[r²SCAN] CdS2O7 (cadmium pyrosulfate) (P1): formation energy = -1.40 eV/atom
[r2SCAN+rVV10] Ba5H8Cl2 (R3m): formation energy = -1.12 eV/atom
[GGA-PBE] intermetallic Co2TaSn (I4/mmm): formation energy = -0.13 eV/atom
[GGA-PBE] CaPtSi3 (I4mm): formation energy = -0.65 eV/atom
[r²SCAN] intermetallic CrFeBe4 (F-43m): formation energy = -0.13 eV/atom
[r2SCAN+U+rVV10] Ag2FeI4 (I-42m): formation energy = -0.31 eV/atom
[r²SCAN] manganese cobalt gallium telluride Mn2Co4GaTe (P4/mmm): formation energy = -0.13 eV/atom
[r2SCAN+U] CrGe2O6 (Cmmm): formation energy = -1.95 eV/atom